With PBEsol at r2SCAN's lattice, we obtain for the N_O–Al_Hf complex in ZrHfO₄ in Pc (polar orthorhombic phase, Hf and Zr in alternate (001) planes, charge +1, at a 3-fold site of O, C1 symmetry, local vibrational mode: the only one, mainly a stretch of O-N) (remark: its lab check passed, but had no case like this) a harmonic vibrational frequency of 951 cm^-1.
Calculations on Sc on Zr's site in monoclinic ZrO2 in P21/c (net spin 2 μB at charge +1 and 1 μB at charge 0, in a metastable form at charge 0) with DD-r2SCAN (remark: the same atoms are lower as another defect; such values missed their lab check) yield a vertical emission energy for recombination of a conduction band electron with the defect in charge state +1 of 3.90 eV.
With r2SCAN ΔSCF on r2SCAN+rVV10 geometries, we obtain for a surface O atom (bonded to H and Al; accepting an H bond from N, donating an H bond to O; level with the adsorbate-free surface's top heavy atom) beside reacted HNMe2 (turned into C2H8N (with H from the slab, with no bond to the surface)) on AlN(0001) with 0.75 ML OH and 0.25 ML H₂O together capping every top Al atom (coverage 1.00 × 10¹⁴ cm⁻²) (remark: its lab check passed, but had no case like this; the slab has an unscreened polarization field; the surface is metastable, as it has a lower form; the slab's own field lowers the top's lines by roughly 0.55 eV against the substrate's; other products may be lower) a BE(O 1s) relative to E_vac of the surface prior to adsorption (single-line experimental calibration) of 536.06 eV.
Calculations on an O atom (bonded to 3 In and 1 Ga; 2.77 Å from the defect) at interstitial H (charge -1; as a hydroxyl; nearest metals In at 2.5 Å, Ga at 2.7 Å, In at 2.8 Å, In at 2.8 Å and Ga at 2.9 Å) in non-crystalline In-Ga oxide of metal composition In:Ga = 2:1 with r2SCAN meta-GGA (remark: such values missed their lab check; a learned potential made the glass; it may ionize in a larger cell; metals trap two of the electrons, and in HSE06 such forms are almost never as stable as charge +1; includes a lasting rearrangement of the glass) yield an oxygen-17 quadrupolar coupling C_Q of 2.02 MHz and an EFG asymmetry parameter η of 0.40.